crystal	space group	case	method	result
SrBr2	Fm-3m	on the lattice of BaBr2	DFT-PBEsol	softest optical mode frequency at q = 0 (negative if unstable) 73.88 cm^-1
Ag2CuCoSr4N2	I4/mmm, No. 139	-	HISS	softest optical mode frequency at q = 0 (negative if unstable) 25.54 cm^-1
ZnRh2Sc3	P4/mmm, No. 123	-	hybrid DFT (HSE06)	softest optical mode frequency at q = 0 (negative if unstable) 96.08 cm^-1
Ta3W2	C2/m, No. 12	on the lattice of Nb2Ta3	SevenNet-0 (machine-learned potential)	softest optical mode frequency at q = 0 (negative if unstable) 50.01 cm^-1
zincite (ZnO)	-	+1.5% shear strain between [1-100] and [11-20]	DFT (r2SCAN)	softest optical mode frequency at q = 0 (negative if unstable) 91.17 cm^-1
HgZn4Te5	R3m	at 2 GPa	DFT-PBEsol	softest optical mode frequency at q = 0 (negative if unstable) 18.57 cm^-1
AuZrSrLi	F-43m, No. 216	-	DFT-PBEsol	softest optical mode frequency at q = 0 (negative if unstable) 41.91 cm^-1
B2 AlIr	-	+1.5% biaxial strain in the (110) plane	DFT (r2SCAN)	softest optical mode frequency at q = 0 (negative if unstable) 260.3 cm^-1
Cu4FeS4	I-42m, No. 121	at 4.5 GPa	DFT (r2SCAN)	softest optical mode frequency at q = 0 (negative if unstable) 79.43 cm^-1
MgHgSn2As3P	P1	+0.75% biaxial strain in the (001) plane	DFT (r2SCAN)	softest optical mode frequency at q = 0 (negative if unstable) 40.59 cm^-1
RhLiS2	P-3m1, No. 164	-	r2SCAN+D3(BJ)	softest optical mode frequency at q = 0 (negative if unstable) 197.0 cm^-1; direction-averaged optical dielectric constant 12.02; static refractive index n(0) averaged over directions 3.466
ordered BeZn0.5Hg0.5S2	P-42m, No. 111	+1% biaxial strain in the (001) plane, other dimensions held	DFT-PBEsol	softest optical mode frequency at q = 0 (negative if unstable) 65.24 cm^-1; direction-averaged optical dielectric constant 6.584; static refractive index n(0) averaged over directions 2.566; optical anisotropy Δn (n_e − n_o) 0.053
ordered In0.6Al0.4P0.6As0.4	Imm2, No. 44	-	DFT (r2SCAN)	softest optical mode frequency at q = 0 (negative if unstable) 48.92 cm^-1
Pb4CdSTe4	R-3m	+1.6% biaxial strain in the (0001) plane, other dimensions held	DFT (r2SCAN)	softest optical mode frequency at q = 0 (negative if unstable) -25.67 cm^-1
SnZnLi2STe3	Cm, No. 8	-	PET-OMat-S (machine-learned potential)	softest optical mode frequency at q = 0 (negative if unstable) 51.11 cm^-1
EuGe2-type BaSi2	-	-	hybrid DFT (HSE06)	softest optical mode frequency at q = 0 (negative if unstable) 139.8 cm^-1
Bi2HfBaO8	C2/m, No. 12	-	r2SCAN+D3(BJ)-ATM	softest optical mode frequency at q = 0 (negative if unstable) 55.50 cm^-1
ordered Y2Mg0.5Zn0.5	P4/mmm, No. 123	-	DFT (r2SCAN)	softest optical mode frequency at q = 0 (negative if unstable) 68.27 cm^-1
Rh2Ga2Sn	P-3m1	-	PET-OMat-S (machine-learned potential)	softest optical mode frequency at q = 0 (negative if unstable) 78.04 cm^-1
Ni5Nb	P-62m, No. 189	-	DFT-PBEsol	softest optical mode frequency at q = 0 (negative if unstable) 155.2 cm^-1
Ga3Al2BAs6	P3m1	+1.6% biaxial strain in the (0001) plane, other dimensions held	PET-OMAD-S (machine-learned potential)	softest optical mode frequency at q = 0 (negative if unstable) 39.55 cm^-1
MgAg2TiSe4	I-4	+0.75% shear strain between [110] and [001]	DFT (r2SCAN)	softest optical mode frequency at q = 0 (negative if unstable) 27.01 cm^-1
ordered MgSn0.5Si0.5N2	I-42m, No. 121	-	DFT (r2SCAN)	softest optical mode frequency at q = 0 (negative if unstable) 211.6 cm^-1; direction-averaged optical dielectric constant 4.941; static refractive index n(0) averaged over directions 2.223; optical anisotropy Δn (n_e − n_o) -0.175
TaGe2	P6222, No. 180	-	hybrid DFT (HSE06)	softest optical mode frequency at q = 0 (negative if unstable) 81.31 cm^-1
Hg3ZnSe2Te2	R3m	-	DFT-PBEsol	softest optical mode frequency at q = 0 (negative if unstable) 17.14 cm^-1
CdRbCl3	P63/mmc, No. 194	-	DFT-PBEsol	softest optical mode frequency at q = 0 (negative if unstable) -27.12 cm^-1
double perovskite WCdBa2O6	-	-	PET-OMat-S (machine-learned potential)	softest optical mode frequency at q = 0 (negative if unstable) -83.37 cm^-1
Sr4Sb2O	I4mm, No. 107	+2% uniaxial strain along [001], other dimensions held	DFT-PBEsol	softest optical mode frequency at q = 0 (negative if unstable) 65.40 cm^-1
GaRhS	Pmn21, No. 31	-	PET-MAD-S 1.6 (machine-learned potential)	softest optical mode frequency at q = 0 (negative if unstable) 89.39 cm^-1
SiSe2	I-42d, No. 122	+2.4% biaxial strain in the (001) plane	DFT (r2SCAN)	softest optical mode frequency at q = 0 (negative if unstable) 69.72 cm^-1; lattice thermal conductivity at 300 K, averaged over x, y and z 6.957 W m-1 K-1; lattice thermal conductivity perpendicular to the c axis at 300 K 6.700 W m-1 K-1; lattice contribution to the c-axis thermal conductivity at 300 K 7.470 W m-1 K-1; directionally averaged lattice thermal conductivity at 300 K without isotope scattering 7.292 W m-1 K-1
Rh2CuNi3	Cmmm	-	DFT (r2SCAN)	softest optical mode frequency at q = 0 (negative if unstable) -80.15 cm^-1
Cd3Zn2Te5	R3m	+1.5% uniaxial strain along [11-20]	PET-OMat-S (machine-learned potential)	softest optical mode frequency at q = 0 (negative if unstable) 22.43 cm^-1